Computed values

We ran SevenNet-0 (machine-learned potential) on Mn2Ga2Si (P-3m1) and found that its second-order elastic constant C44 is 28.26 GPa, its Poisson's ratio from the Hill-averaged bulk and shear moduli is 0.373, its isotropic aggregate V_P is 4.392 km/s, its polycrystalline shear wave velocity is 1.977 km/s and its Debye temperature derived from elastic moduli is 274.5 K.
We ran MEAM (force field) on TiV2 (P6_3/mmc, #194) and found that its second-order elastic constant C44 is 57.56 GPa, its Poisson's ratio from the Hill-averaged bulk and shear moduli is 0.325, its isotropic aggregate V_P is 6.524 km/s, its polycrystalline shear wave velocity is 3.324 km/s and its Debye temperature derived from elastic moduli is 450.3 K.
When BeCs4P2 (R-3m, #166) is calculated with HSE06, the second-order elastic constant C44 is 4.92 GPa, the Poisson's ratio from the Hill-averaged bulk and shear moduli is 0.301, the isotropic aggregate V_P is 2.595 km/s, the polycrystalline shear wave velocity is 1.383 km/s and the Debye temperature derived from elastic moduli is 133.5 K.
When Se3Ti2 (R-3c, #167) is calculated with MACE-MPA-0 (machine-learned potential), the second-order elastic constant C44 is 42.00 GPa, the Poisson's ratio from the Hill-averaged bulk and shear moduli is 0.297, the isotropic aggregate V_P is 4.629 km/s, the polycrystalline shear wave velocity is 2.488 km/s and the Debye temperature derived from elastic moduli is 300.1 K.
When Al3PtTa2 (P6_3/mmc, #194) is calculated with PET-OMat-S (machine-learned potential), the second-order elastic constant C44 is 96.51 GPa, the Poisson's ratio from the Hill-averaged bulk and shear moduli is 0.258, the isotropic aggregate V_P is 5.207 km/s, the polycrystalline shear wave velocity is 2.973 km/s and the Debye temperature derived from elastic moduli is 393.8 K.
When GaSb2Ti3Zr3 (P-62m, #189) is calculated with SevenNet-0 (machine-learned potential), the second-order elastic constant C44 is 25.71 GPa and the Poisson's ratio from the Hill-averaged bulk and shear moduli is 0.397.
When Al3NbPd2 (P4/mmm, #123) is calculated with PET-OMat-S (machine-learned potential), the second-order elastic constant C44 is 87.72 GPa, the Poisson's ratio from the Hill-averaged bulk and shear moduli is 0.322, the isotropic aggregate V_P is 5.666 km/s, the polycrystalline shear wave velocity is 2.905 km/s and the Debye temperature derived from elastic moduli is 390.1 K.
We ran PET-MAD-S 1.6 (machine-learned potential) on C2P2Ti3V (P3m1, #156) and found that its second-order elastic constant C44 is 182.4 GPa, its Poisson's ratio from the Hill-averaged bulk and shear moduli is 0.208, its isotropic aggregate V_P is 8.764 km/s, its polycrystalline shear wave velocity is 5.321 km/s and its Debye temperature derived from elastic moduli is 762.0 K.
When Co2NiTa (I-4m2, #119) is calculated with EAM (force field), the second-order elastic constant C44 is 99.81 GPa, the Poisson's ratio from the Hill-averaged bulk and shear moduli is 0.344, the isotropic aggregate V_P is 5.118 km/s, the polycrystalline shear wave velocity is 2.495 km/s and the Debye temperature derived from elastic moduli is 362.6 K.
We ran revPBE0 on Cs2MgCl4 (I4/mmm) and found that its second-order elastic constant C44 is 5.27 GPa, its Poisson's ratio from the Hill-averaged bulk and shear moduli is 0.267, its isotropic aggregate V_P is 2.872 km/s, its polycrystalline shear wave velocity is 1.619 km/s and its Debye temperature derived from elastic moduli is 166.2 K.
When Co4CuTi5 (P4/mmm, #123) is calculated with PET-OMat-S (machine-learned potential), the second-order elastic constant C44 is 57.57 GPa, the Poisson's ratio from the Hill-averaged bulk and shear moduli is 0.354, the isotropic aggregate V_P is 5.619 km/s, the polycrystalline shear wave velocity is 2.675 km/s and the Debye temperature derived from elastic moduli is 376.3 K.
When PoBiBr (P3m1) is calculated with PET-MAD-S 1.6+D3(BJ) (machine-learned potential), the second-order elastic constant C44 is 13.32 GPa and the Poisson's ratio from the Hill-averaged bulk and shear moduli is 0.286.
We ran MACE-MPA-0 (machine-learned potential) on Al5NiPt2Ru2 (P4/mmm, #123) and found that its second-order elastic constant C44 is 98.64 GPa, its Poisson's ratio from the Hill-averaged bulk and shear moduli is 0.319, its isotropic aggregate V_P is 5.655 km/s, its polycrystalline shear wave velocity is 2.917 km/s and its Debye temperature derived from elastic moduli is 407.4 K.
When MoNZr (P4/nmm, #129) is calculated with PET-OMAD-S (machine-learned potential), the second-order elastic constant C44 is 119.9 GPa, the Poisson's ratio from the Hill-averaged bulk and shear moduli is 0.270, the isotropic aggregate V_P is 7.065 km/s, the polycrystalline shear wave velocity is 3.965 km/s and the Debye temperature derived from elastic moduli is 556.9 K.
We ran PET-OMat-S (machine-learned potential) on GeHf4Si (P4/mcc, #124) and found that its second-order elastic constant C44 is 106.7 GPa, its Poisson's ratio from the Hill-averaged bulk and shear moduli is 0.227, its isotropic aggregate V_P is 4.619 km/s, its polycrystalline shear wave velocity is 2.744 km/s and its Debye temperature derived from elastic moduli is 338.5 K.
We ran MACE-MPA-0 (machine-learned potential) on TaPt (P4/nmm) and found that its second-order elastic constant C44 is 105.6 GPa and its Poisson's ratio from the Hill-averaged bulk and shear moduli is 0.342.
When Bi2FeSc3Zr3 (P-62m, #189) is calculated with PET-OMat-S (machine-learned potential), the second-order elastic constant C44 is 50.16 GPa and the Poisson's ratio from the Hill-averaged bulk and shear moduli is 0.289.
When RuV2 (P-3m1, #164) is calculated with PET-OMat-S (machine-learned potential), the second-order elastic constant C44 is 100.5 GPa, the Poisson's ratio from the Hill-averaged bulk and shear moduli is 0.313, the isotropic aggregate V_P is 6.468 km/s, the polycrystalline shear wave velocity is 3.376 km/s and the Debye temperature derived from elastic moduli is 472.6 K.
We ran PBEsol on Al3As5BIn (R3m, #160) and found that its second-order elastic constant C44 is 33.20 GPa, its Poisson's ratio from the Hill-averaged bulk and shear moduli is 0.286, its H_V (empirical estimate) is 5.490 GPa, its isotropic aggregate V_P is 5.263 km/s, its polycrystalline shear wave velocity is 2.881 km/s and its Debye temperature derived from elastic moduli is 341.1 K.
When tetragonal zircon BiVO4 (I41/amd) is calculated with HSE06, the second-order elastic constant C44 is 39.26 GPa, the Poisson's ratio from the Hill-averaged bulk and shear moduli is 0.356, the isotropic aggregate V_P is 5.311 km/s, the polycrystalline shear wave velocity is 2.509 km/s and the Debye temperature derived from elastic moduli is 346.4 K.
When Mo5N8Ta2W (P3m1, #156) is calculated with PET-MAD-S 1.6 (machine-learned potential), the second-order elastic constant C44 is 177.4 GPa and the Poisson's ratio from the Hill-averaged bulk and shear moduli is 0.244.
When Co2Ni (I4/mmm, #139) is calculated with PET-OMat-S (machine-learned potential), the second-order elastic constant C44 is 139.2 GPa, the Poisson's ratio from the Hill-averaged bulk and shear moduli is 0.268, the isotropic aggregate V_P is 5.772 km/s, the polycrystalline shear wave velocity is 3.248 km/s and the Debye temperature derived from elastic moduli is 486.6 K.
We ran MACE-MPA-0 (machine-learned potential) on MgPd4Zn3 (P4/mmm, #123) and found that its second-order elastic constant C44 is 71.29 GPa and its Poisson's ratio from the Hill-averaged bulk and shear moduli is 0.358.
We ran PET-OMAD-S (machine-learned potential) on GaPdRh (I4mm, #107) and found that its second-order elastic constant C44 is 87.21 GPa, its Poisson's ratio from the Hill-averaged bulk and shear moduli is 0.347, its isotropic aggregate V_P is 4.967 km/s, its polycrystalline shear wave velocity is 2.403 km/s and its Debye temperature derived from elastic moduli is 334.8 K.